DFT results

monoclinic nickel indium antimonide Ni$_2$InSb (P2$_1$, monoclinic) by AM05 (remark: doubtful: it includes the strain energy of another functional's geometry) => energy of formation -0.04 eV per atom
CoGeH3 (Cmcm) by DFT (LDA) => energy of formation 0.06 eV per atom
rhombohedral indium gallium sulfide InGaS$_2$ (R3m, rhombohedral) by r2SCAN+D4 (remark: doubtful: it includes the strain energy of another functional's geometry) => energy of formation -0.74 eV per atom
hexagonal HfTaFe$_4$ intermetallic (P6$_3$mc, hexagonal) by LAK (remark: doubtful: it includes the strain energy of another functional's geometry) => energy of formation -0.02 eV per atom
orthorhombic scandium strontium tantalum oxide ScSr$_2$TaO$_6$ (Pmm2, orthorhombic) by DFT-PBE => energy of formation -3.15 eV per atom
orthorhombic GeSi$_3$C$_4$ (Pmm2, orthorhombic) by RPBE (remark: doubtful: it includes the strain energy of another functional's geometry) => energy of formation -0.09 eV per atom
orthorhombic Al$_2$NP (Ima2, orthorhombic) by DFT (r2SCAN) => energy of formation -0.83 eV per atom
tetragonal cobalt platinum silicide Co$_2$Pt$_3$Si$_{10}$ (I4/mmm, tetragonal) by DFT-PBE (remark: doubtful: it includes the strain energy of another functional's geometry) => energy of formation -0.44 eV per atom